Computed values

Compound	Symmetry	Case	Method	Remark	Result	experiment
Al2PSb	P4/mmm, no. 123	-	r²SCAN	-	volumetric mass density 4.288 g/cm3; mean nearest-neighbour distance 2.703 angstrom; a 3.848 angstrom; c-axis lattice parameter 5.407 angstrom; mean Al-site bond distance (CN = 6) 2.715 angstrom	-
AuSn2Sb2	C2/c, no. 15	-	GGA-PBE	-	volume per atom 27.0 Å3/atom	-
V3Co	Pm-3n, no. 223	-	GGA-PBEsol	doubtful	N(E) within ~0.2 eV of EF 0.765 states/eV per atom	-
CuAu-ordered AlGaN2	P-4m2, no. 115	-	GW (G₀W₀@PBEsol)	-	calculated lowest direct bandgap 4.564 eV	-
fluorite-type SnO2	-	in the ZrO2 lattice	r²SCAN	-	VRH Poisson's ratio 0.366	unstrained SnO2 (rutile, P42/mnm): Poisson's ratio = 0.294 (298 K, Hill average from single-crystal constants, ultrasonic pulse)
MoNbCo4	F-43m, no. 216	-	GGA-PBE	-	calculated band-gap energy 0.00 eV	-
LuAlO3	R32, no. 155	-	r²SCAN	doubtful	hole eff. mass (directional harmonic avg.) 1.620 m_0	-
Ti2Nb3Mo3	Pmm2	-	DFT-LDA	-	N(E) within ~0.2 eV of EF 1.248 states/eV per atom	-
Ga3Al3P5As	P3m1, no. 156	(0001) plane strained biaxially by -0.5%	RPBE	-	volume per atom 21.8 Å3/atom	-
Sn3GeTe4	Pm-3m, no. 221	-	PET-OMat-S (machine-learned potential)	-	ΔEf -0.22 eV/atom	-
Sb4Se3Te3	-	freestanding sheet	GGA-PBEsol	doubtful	EA 4.29 eV	-
HfSnO4	P-4m2, no. 115	-	rSCAN	-	calculated lowest direct bandgap 2.431 eV	-